Task: estimate the rev-vdW-DF2//r²SCAN+rVV10 result for the reaction AlCl3 → AlCl2* + Cl* (dissociative adsorption) on bare monoclinic HfO2(-111) (1.31 nm² cell) (remark: r2SCAN+rVV10 missed its lab check on barriers; a higher saddle may lie on the way; the saddle covers only a later part of the step; the saddle covers only part of the step).
Answer: reverse barrier 0.40 eV